DFT results

crystal & space group & case & functional & remark & result \\
\hline
(11$\bar{2}$0) NiAs-type palladium monoantimonide surface & - & film thickness 8.1 Å & DFT (LDA) & - & mean density of states in a window of roughly ±0.2 eV centred on E$_{F}$ 0.484 states/eV per atom \\
(001) orthorhombic platinum monosilicide surface & - & film thickness 9.0 Å & DFT-PBEsol & - & mean density of states in a window of roughly ±0.2 eV centred on E$_{F}$ 0.404 states/eV per atom \\
(001) pyrite-type copper disulphide surface & - & film thickness 5.7 Å & DFT (LDA) & - & mean density of states in a window of roughly ±0.2 eV centred on E$_{F}$ 0.831 states/eV per atom \\
RuWN$_{2}$ & P3m1, trigonal & - & DFT (LDA) & - & mean density of states in a window of roughly ±0.2 eV centred on E$_{F}$ 0.550 states/eV per atom; average Fermi velocity 3.823 10⁵ m/s \\
(010) TiMo$_{2}$ surface & Fmmm, orthorhombic & film thickness 4.6 Å & DFT-PBE & - & mean density of states in a window of roughly ±0.2 eV centred on E$_{F}$ 1.575 states/eV per atom \\
TiNbO$_{4}$ & Cmmm, orthorhombic & - & DFT-PBEsol & - & mean density of states in a window of roughly ±0.2 eV centred on E$_{F}$ 0.559 states/eV per atom \\
(11$\bar{2}$0) PbGe$_{3}$ surface & P3m1, trigonal & film thickness 6.3 Å & DFT-r2SCAN & - & mean density of states in a window of roughly ±0.2 eV centred on E$_{F}$ 0.413 states/eV per atom \\
(10$\bar{1}$0) anti-NiAs-type niobium(III) nitride surface & - & film thickness 10.3 Å & DFT-PBE & - & mean density of states in a window of roughly ±0.2 eV centred on E$_{F}$ 0.502 states/eV per atom \\
Pb & - & (0001) film, about 15 Å thick, with Ge for the outermost Pb & DFT-PBEsol & - & mean density of states in a window of roughly ±0.2 eV centred on E$_{F}$ 0.544 states/eV per atom \\
SbVSe$_{4}$ & P2/m, monoclinic & - & PBE+D3(BJ) & - & mean density of states in a window of roughly ±0.2 eV centred on E$_{F}$ 0.589 states/eV per atom; spin polarisation near the Fermi level 43.00 %; max. atomic spin moment m$_{s}$ 0.786 μB \\
PtTe2 & P-3m1 & - & DFT-PBE & - & mean density of states in a window of roughly ±0.2 eV centred on E$_{F}$ 0.426 states/eV per atom \\
(001) pyrite-type copper diselenide surface & - & film thickness 9.1 Å & DFT (LDA) & - & mean density of states in a window of roughly ±0.2 eV centred on E$_{F}$ 0.645 states/eV per atom \\
Ag (metallic silver) & - & (0001) film, ≈7 Å thick, Ag → In substitution at the outermost Ag sites & RPBE & doubtful & mean density of states in a window of roughly ±0.2 eV centred on E$_{F}$ 0.314 states/eV per atom \\
(11$\bar{2}$0) TaNbC surface & P3m1, trigonal & film thickness 6.2 Å & DFT-PBE & - & mean density of states in a window of roughly ±0.2 eV centred on E$_{F}$ 0.924 states/eV per atom \\
(010) YSc$_{5}$N$_{6}$ surface & Cmmm, orthorhombic & film thickness 20.4 Å & DFT-PBEsol & - & mean density of states in a window of roughly ±0.2 eV centred on E$_{F}$ 0.022 states/eV per atom \\
B20 NiSi & P213 & - & DFT-PBEsol & - & mean density of states in a window of roughly ±0.2 eV centred on E$_{F}$ 0.342 states/eV per atom \\